First-principles data

[DFT-PBEsol] tetragonal MnAuPd (space group I4mm) (remark: not the ground state): density = 13.07 g/cc, mean nearest-neighbour distance = 2.663 Å, lattice parameter a = 3.225 Å, average of the 10 shortest interatomic distances from the Pd site = 2.753 Å